Computed values

| Crystal | Symmetry | Case | Method | Remark | Result |
|---|---|---|---|---|---|
| Mg3ZnO4 | P4/nmm | -0.75% biaxial strain in the (001) plane | PBEsol | without LO-TO splitting | top optical phonon 651 cm-1 |
| SnAlRe | No. 129 | - | PBEsol | - | density 11.15 g/cm³; mean distance to the nearest neighbour 2.699 Å; lattice constant a 3.365 Å; lattice constant c 8.730 Å; mean distance from the Sn site to its 10 nearest neighbours 2.926 Å |
| Mg4Sc4ZnCu | Cmmm | - | PET-MAD-S 1.6 (machine-learned potential) | - | volume 21.0 Å³/atom |
| Rh$_{9}$Ta$_{2}$Zr | No. 164 | +2% strain applied along the [11-20] axis | LDA | - | calculated band gap 0.00 eV |